Computed values

Cr1 Se4 Te2 W2 (Pc) by r2SCAN+rVV10 => volume scaling exponent of the magnetic moment 0.34, bulk modulus of elasticity 35.5 GPa
LaMnRuC2 (lanthanum manganese ruthenium carbide) (I-4m2) by r2SCAN => volume scaling exponent of the magnetic moment 0.75, bulk modulus of elasticity 147 GPa
Pt2FeAl (I4/mmm) by r2SCAN => volume scaling exponent of the magnetic moment 0.31, bulk modulus of elasticity 213 GPa
Mn2Co3Al (Cmmm) by r2SCAN => volume scaling exponent of the magnetic moment 0.46, bulk modulus of elasticity 196 GPa
Ti5NbIr2 (P-4m2) by r2SCAN => volume scaling exponent of the magnetic moment 1.50, bulk modulus of elasticity 187 GPa
La-Y-In compound La5YIn4 (P4/mmm) by r2SCAN => volume scaling exponent of the magnetic moment 0.12, bulk modulus of elasticity 45.7 GPa
V-Pd-Sn compound VPd6Sn (P4/mmm) by r2SCAN => volume scaling exponent of the magnetic moment 1.38, bulk modulus of elasticity 174 GPa
NbMo3Fe8 (P3m1) by r2SCAN => volume scaling exponent of the magnetic moment 0.91, bulk modulus of elasticity 198 GPa
Ti4NiSb2 (titanium nickel antimonide) (I4/mcm) by r2SCAN => volume scaling exponent of the magnetic moment 1.67, bulk modulus of elasticity 95.4 GPa
Bi2 C1 Sc2 Ti2 (I4/mmm) by r2SCAN => volume scaling exponent of the magnetic moment 4.59, bulk modulus of elasticity 75.3 GPa
Mn-Pd compound MnPd10 (C2/m) by r2SCAN => volume scaling exponent of the magnetic moment 0.41, bulk modulus of elasticity 176 GPa
La-Pd-Al compound La6PdAl2 (P-62m) by r2SCAN => volume scaling exponent of the magnetic moment 4.31, bulk modulus of elasticity 34.6 GPa
Fe-Pt compound Fe5Pt3 (C2/m) by r2SCAN => volume scaling exponent of the magnetic moment 0.42, bulk modulus of elasticity 200 GPa
Mg2Ru2Si (magnesium ruthenium silicide) (P4/mbm) by r2SCAN => volume scaling exponent of the magnetic moment 3.79, bulk modulus of elasticity 125 GPa
D019 Mn3Ga (P63/mmc) by r2SCAN => volume scaling exponent of the magnetic moment 0.66, bulk modulus of elasticity 84.3 GPa
CrRu4Ga3 (I4/mmm) by r2SCAN => volume scaling exponent of the magnetic moment 2.55, bulk modulus of elasticity 220 GPa